{"formula": "Al", "sg": "Fm-3m", "case": "Ti-F pair (Ti on Al's site and F off-centre on a vacant Al site), 108-site supercell, 4.34 Å apart, on lattice sites 4.88 Å apart, sharing 1 host neighbour, F beside 3 Al", "xc": "RPBE on rescaled r2SCAN geometries", "remark": "the same calculation in r2SCAN missed its lab check on indium's pairs in Cu and Ag; takes r2SCAN's k-mesh correction, which is too large for this functional; may include binding to the vacancy beside F; the interaction reaches far, so further shells and periodic images may matter; may not be converged with the k-mesh", "pair binding energy (positive when binding is favorable) [eV]": 0.072}
{"formula": "Cu", "sg": "Fm3̄m", "case": "substitutional Mg-Cl pair (both on Cu sites), 3.57 Å pair in a 108-site cell, parent sites 3.57 Å apart, 4 host atoms common to both first shells", "xc": "RPBE on rescaled r2SCAN geometries", "remark": "the same calculation in r2SCAN missed its lab check on indium's pairs in Cu and Ag", "pair binding energy (positive when binding is favorable) [eV]": -0.019}